Computed values

| crystal | symmetry | case | method | remark | change in relaxed work of separation per Ge atom (bulk-to-surface segregation energy, negative if embrittling) [eV] | change in relaxed work of separation ΔW_sep/W_sep,0 relative to the pure crystal [%] |
|---|---|---|---|---|---|---|
| cubic Ir (iridium) | Fm-3m, no. 225 | (111) cleavage with Ge replacing Ir atoms at the fracture plane, 3.91 Ge per nm² or 1 per 4 primitive cells of the plane, neutral cell, cut between atomic planes 2.22 Å apart | RPBE on rescaled r²SCAN geometries | the same calculation in r2SCAN missed its lab check | -1.05 | -15.5 |